Computed values

r2SCAN+rVV10 run on TaNi3 (space group P63/mmc), neutral Ta vacancy, 24-atom cell finished: DOS within ~0.4 eV of EF = 0.464 states/eV per atom
DFT-r2SCAN run on Cl6 Fr2 Mo1 (space group Fm-3m), neutral Mo monovacancy (V_Mo), 36-atom cell finished: DOS within ~0.4 eV of EF = 0.728 states/eV per atom, degree of spin polarisation around EF = 65.75 %, total spin moment ms of the cell = 2 μ_B, maximum atom-resolved spin moment = 0.844 μ_B
mBEEF run on Al3 Ru2 (space group I4/mmm), Al-site Pt (Pt_Al) (next to 6 Al and 8 Ru), 3.7% Pt finished: DOS within ~0.4 eV of EF = 0.268 states/eV per atom
SOGGA run on Sc3TiFe8 (space group R3m), neutral Fe vacancy (site 4 of 4), 36-atom cell (remark: doubtful) finished: DOS within ~0.4 eV of EF = 0.924 states/eV per atom, degree of spin polarisation around EF = -8.21 %, total spin moment ms of the cell = 34.23 μ_B, maximum atom-resolved spin moment = 2.025 μ_B
BEEF-vdW run on φ-AgIn2, Ag-site Ni (Ni_Ag), 1 in 8 finished: DOS within ~0.4 eV of EF = 0.449 states/eV per atom
optB88-vdW run on Ba2 O5 Ti2 (space group P4/mmm), neutral Ti monovacancy (V_Ti), 36-atom cell finished: DOS within ~0.4 eV of EF = 0.335 states/eV per atom
DFT (LDA) run on Ti2In5 (space group P4/mbm), Tl substituting for In (site 1 of 2), 1 in 20 finished: DOS within ~0.4 eV of EF = 0.694 states/eV per atom
vdW-DF-cx run on Cu9 Mg1 Sn2 (space group R-3m) finished: DOS within ~0.4 eV of EF = 0.343 states/eV per atom